Compound  Space group  Method  Formation energy from the elements [eV/atom]
Sc₄Pd  I4/mmm  r2SCAN+rVV10  -0.32
Mg₅Cd₂Ga  I4/mcm  r²SCAN  -0.08
Ni₄Si₃P  Pm  r²SCAN  -0.46
Cu₆ThO₈  Fm-3m  r2SCAN+U  -1.39
L21 ScPt₂In  -  r²SCAN  -1.01
Be₂GeO₄  Pmn2₁  r²SCAN  -2.40
BiAsSe2S  R3m  rev-vdW-DF2  -0.24
KFePtO₄  P2/c  r2SCAN+U  -1.39
Pt₂AuO₆  Pnnm  r²SCAN  -0.34
ordered Hf₀.₅Zr₀.₅O₂  Cmmm  r²SCAN  -3.72
Ba3CeRuO6  R-3c  r²SCAN  -2.73
ZnSnO₂F₂  Pmmm  r²SCAN  -2.17
Rb₂TiF₅  P4/mmm  r2SCAN+rVV10  -3.43
Ta2S  P63/mmc  optB86b-vdW  -0.61
Sc₂CoIn  P4/mmm  r²SCAN  -0.47
Cu3Mg2SbO6  R-3c  HSE  -1.61